{"formula": "Si vacancy near the interface of nitrided SiO2 on Si(110)", "case": "2.7 Å from interface 1 into the Si, bonded to 4 Si atoms", "xc": "HSE", "remark": "one site in one model; this method missed its lab check", "Fermi contact coupling of 29Si at the atom carrying the most spin, charge state -1 [MHz]": -388.0}